First-principles data

| Crystal | Space group | System | Functional | Remark | Result |
|---|---|---|---|---|---|
| cubic strontium titanate | - | +0.75% isotropic strain within the (001) plane | PET-MAD-S 1.6 (machine-learned potential) | - | E(ε) − E(0) 1.486 meV per atom; avg. in-plane stress (+ = tension) 2.650 GPa |
| titanium orthosilicate (TiSiO₄) | P2 | +3.6% isotropic strain within the (001) plane | rigid-ion Morse (force field) | - | E(ε) − E(0) 5.596 meV per atom; avg. in-plane stress (+ = tension) 2.030 GPa |
| hcp cadmium | - | -2% isotropic strain within the (0001) plane | MACE-MPA-0 (machine-learned potential) | - | E(ε) − E(0) 5.187 meV per atom; avg. in-plane stress (+ = tension) -1.942 GPa |
| Sn2Si7C | P1 | +1.2% biaxial strain in the (001) plane | SevenNet-l3i5 (machine-learned potential) | doubtful: it relaxed to a cell whose proportions differ from the given one's by over 8% | E(ε) − E(0) 1.919 meV per atom; avg. in-plane stress (+ = tension) 1.257 GPa |
| MgY2NiAg | Cmmm | +4.5% biaxial strain in the (100) plane | PET-OMat-S (machine-learned potential) | - | E(ε) − E(0) 24.35 meV per atom; avg. in-plane stress (+ = tension) 3.732 GPa |
| Sn₄GeS₅Se₅ | P3m1 | -4.5% isotropic strain within the (0001) plane | PBE+D3(BJ) | - | E(ε) − E(0) 45.27 meV per atom; avg. in-plane stress (+ = tension) -7.333 GPa |
| InGa2AsSb2 | I-4m2 | +1% uniaxial strain along [100], other dimensions held | LDA | - | E(ε) − E(0) 0.824 meV per atom; axial stress under uniaxial loading (tensile positive) 0.968 GPa |
| AlIn₄As₅ | Cm | uniaxially strained by +1.5% along [010] | PET-OMAD-S (machine-learned potential) | - | E(ε) − E(0) 1.350 meV per atom; axial stress under uniaxial loading (tensile positive) 1.049 GPa |
| PtCoFe₂ | Pmm2 | +0.8% isotropic strain within the (001) plane | MACE-MPA-0 (machine-learned potential) | - | E(ε) − E(0) 0.411 meV per atom; avg. in-plane stress (+ = tension) 0.628 GPa |
| AlNaTe₂ | I4/mcm | uniaxially strained by +1.5% along [100] | GGA-PBE | - | E(ε) − E(0) -0.054 meV per atom; axial stress under uniaxial loading (tensile positive) -0.038 GPa |
| GaIn₂N₃ | Cm | -1% isotropic strain within the (010) plane | GGA-PBEsol | - | E(ε) − E(0) 2.476 meV per atom; avg. in-plane stress (+ = tension) -2.694 GPa |
| NiCoSi₄ | P4/nmm | shear strain of +5.4% between the [001] and [100] directions | PET-OMat-S (machine-learned potential) | - | E(ε) − E(0) 7.506 meV per atom; σ_shear 3.524 GPa |
| MgZn3O4 | P3m1 | +2% biaxial strain in the (0001) plane, other dimensions held | PET-OMAD-S (machine-learned potential) | - | E(ε) − E(0) 8.987 meV per atom; avg. in-plane stress (+ = tension) 5.843 GPa |
| SiGe₇ | Cm | -1% isotropic strain within the (010) plane | r²SCAN | - | E(ε) − E(0) 2.870 meV per atom; avg. in-plane stress (+ = tension) -1.913 GPa |
| BiAgGe₂P₄ | I4̄ | +2% isotropic strain within the (001) plane | SevenNet-0 (machine-learned potential) | - | E(ε) − E(0) 3.711 meV per atom; avg. in-plane stress (+ = tension) 1.270 GPa |
| Ca3Ag3SbPAs | P-6 | +0.5% biaxial strain in the (0001) plane | GGA-PBEsol | - | E(ε) − E(0) 0.363 meV per atom; avg. in-plane stress (+ = tension) 0.583 GPa |
| SnPbTe₂ | P4/mmm | uniaxially strained by +1.6% along [001] | WC | - | E(ε) − E(0) 2.957 meV per atom; axial stress under uniaxial loading (tensile positive) 1.901 GPa |
| HfSnO4 | Cmmm | -2.4% uniaxial strain along [001] | PET-MAD-S 1.6+D3(BJ) (machine-learned potential) | - | E(ε) − E(0) 7.966 meV per atom; axial stress under uniaxial loading (tensile positive) -8.671 GPa |
| Al₅B₂P₇ | Imm2 | +3% isotropic strain within the (001) plane | GFN1-xTB (tight binding) | - | E(ε) − E(0) 12.54 meV per atom; avg. in-plane stress (+ = tension) 3.472 GPa |
| 2H-tungsten diselenide | - | uniaxially strained by +2% along [112̄0] | CHGNet 0.3.0+D3(BJ) (machine-learned potential) | - | E(ε) − E(0) 2.953 meV per atom; axial stress under uniaxial loading (tensile positive) 2.284 GPa |
| PtCoO2 | R-3m | -2.25% biaxial strain in the (0001) plane, other dimensions held | PET-MAD-S 1.6 (machine-learned potential) | - | E(ε) − E(0) 18.70 meV per atom; avg. in-plane stress (+ = tension) -13.64 GPa |
| In3GaTe2Se2 | P3m1 | +1% biaxial strain in the (0001) plane | PET-OMAD-S+D3(BJ) (machine-learned potential) | - | E(ε) − E(0) 1.406 meV per atom; avg. in-plane stress (+ = tension) 0.748 GPa |
| cubic SrHfO3 | Pm-3m | +1.6% uniaxial strain along [110] | GGA-PBE | - | E(ε) − E(0) 2.456 meV per atom; axial stress under uniaxial loading (tensile positive) 3.633 GPa |
| FeMn | Pm3̄m | uniaxially strained by -1.5% along [111] | MACE-MPA-0 (machine-learned potential) | - | E(ε) − E(0) 2.546 meV per atom; axial stress under uniaxial loading (tensile positive) -5.034 GPa |